Simulation summary

1. BaSnMoO6 [C2/m]: DFT (r2SCAN) net magnetic moment μ 0.0 μB per atom
2. Mg3MnScN4 [P2/m]: DFT (r2SCAN) ρ_calc 3.54 g/cm³, energy above the convex hull of competing phases 92 meV atom⁻¹, E_coh 4.57 eV per atom
3. TiAuP [C2/m]: r2SCAN+rVV10 ρ_calc 9.38 g/cm³, energy above the convex hull of competing phases 74 meV atom⁻¹, E_coh 4.91 eV per atom, density of states at the Fermi energy 0.49 per eV per atom
4. MnCo3Al3 [R-3m]: DFT (r2SCAN) elastic shear modulus 77 GPa, E-modulus 197 GPa
5. Fe3Rh7O15 [P63/mcm]: r2SCAN+U bulk modulus 175 GPa
6. ferrous titanate (FeTiO3) [P-1]: r2SCAN+U maximum on-site magnetic moment 3.42 μ_B, magnetization 0.00 T, energy of the lowest non-ferromagnetic order relative to the ferromagnetic state -3 meV per magnetic atom; vs expt.: FeTiO3 (ilmenite, R-3): ordered moment = 4 μB (for Fe)
7. Y2Sc2ZrP3 [P-1]: r2SCAN+rVV10 formation energy from the elements -1.3 eV per atom
8. Nb3Mn3ZnSi2 [Pnma]: r2SCAN+DMFT at 600 K with a fixed double counting, paramagnetic DMFT spectral gap in the paramagnetic state 0.0 eV, maximum root-mean-square z component of the instantaneous local moment in DMFT 2.73 μ_B, largest long-lived local moment of the paramagnet along a single axis from dynamical mean-field theory 2.11 μ_B
9. HSQ (H2Si2O3) [P321]: DFT (r2SCAN) elastic shear modulus 11 GPa, E-modulus 24 GPa
10. Co4Zn5 [I4/mmm]: DFT (r2SCAN) net magnetic moment μ 0.7 μB per atom
11. SbO2F [P21/c]: DFT (r2SCAN) elastic shear modulus 33 GPa, E-modulus 82 GPa
12. Zr3PtB3 [Cmcm]: DFT (r2SCAN) (remark: the magnetic order is undecided) net magnetic moment μ 0.0 μB per atom